First-principles data

formula; symmetry; system; theory; remark; result
intermetallic Ni13CoIr2; #123; -; r2SCAN; -; lowest ω_opt(Γ) (< 0 if imaginary) -86.91 1/cm
C18H22Al2O4Se2; P-1; at 2 GPa; DD-r²SCANH; -; theoretical lowest direct bandgap 6.205 eV
CsScH2P2O8; #14; +4.5% strain applied along the [100] axis; r2SCAN; doubtful: two programs disagree under PBEsol; CBM effective mass 3.71 m_e
Ag2GeSiTe4; #42; +2% strain applied along the [001] axis; PET-OMat-S (machine-learned potential); -; average volume per atom 32 A^3/atom
Ni2Ag2Sn3; Amm2; -; r2SCAN; -; Debye temperature ΘD from the average sound velocity 192.5 K
MgB2S4; #87; -; PBEsol; without LO-TO splitting; ω_max(Γ) 791 1/cm
alpha-TiPt; -; ε_biax = +1% in the (100) plane; PBEsol; -; "density of states N(E) averaged over approximately EF ± 0.2 eV 1.052 states/eV per atom; average electron speed at the Fermi level 3.124 10⁵ m/s; elastic strain energy 3.069 meV/atom; half-trace of the in-plane stress tensor (compression negative) 3.392 GPa"
In2AsPS6; #59; -; AM05; -; CBM effective mass 1.06 m_e